{"compound": "Co2NiSi6(11-20)", "space_group": "P-3m1", "system": "5.6 Å film", "method": "PBEsol", "density of states within about 0.2 eV of the Fermi energy [states/eV per atom]": 0.526}
{"compound": "argutite (GeO2)", "system": "(100) surface, 8.9 Å film", "method": "HSE06@PBE", "valence band maximum below the vacuum level [eV]": 9.83}
{"compound": "Ge2Ni2Sr(101)", "space_group": "I4/mmm", "system": "11.5 Å film", "method": "optB88-vdW", "calculated E_g [eV]": 0.00, "measured": "bulk Ge2Ni2Sr (ThCr2Si2 type, I4/mmm): band gap = 0 eV (a metal, no gap)"}
{"compound": "SnSSe", "space_group": "P63mc", "method": "HSE06@PBE", "calculated minimum direct band gap [eV]": 1.578}
{"compound": "MoSTe", "space_group": "P-3m1", "system": "neutral V_Te, under -0.8% of biaxial strain in the (0001) plane (on the ordered crystal's own axes), 24-atom cell", "method": "PBE+D3(BJ)", "calculated electronic gap between occupied and empty levels [eV]": 0.000}
{"compound": "ordered Sc0.5Al0.5N(001)", "space_group": "I41/amd", "system": "8.4 Å film", "method": "RPBE", "EA [eV]": 2.26}
{"compound": "AlAsGaN", "space_group": "P3m1", "method": "PBEsol", "mean atomic volume [Å³/atom]": 16.5}
{"compound": "TiMoGe2Si2", "space_group": "F222", "method": "PBE", "mean atomic volume [Å³/atom]": 14.8}